First-principles data

wurtzite aluminium nitride in P63mc, No. 186, substitutional antimony impurity at the nitrogen site (SbN), charge +3, spin 3/2, about C3v symmetry, nucleus: N with 4 Al at 1.83 to 1.92 Å, 3.17 Å from the atom with the most spin, mean of 6 alike by DD-PBE0 on HSE06 geometries (remark: the ground state is unsure; the sign means little, as η is near 1) → quadrupole coupling eQVzz/h of ¹⁴N -0.32 MHz
beta-trisilicon tetranitride, hafnium–vacancy complex (HfSi–VN), charge 0, spin 1/2, on the N site with 3 Si at a mean 1.73 Å, about Cs symmetry, nucleus: N with 3 Si at 1.73 to 1.74 Å, 5.29 Å from the atom with the most spin, mean of 2 alike by r2SCAN on HSE06 geometries → quadrupole coupling eQVzz/h of ¹⁴N -2.30 MHz, net spin on the atom (in its Voronoi cell) 0.003 electrons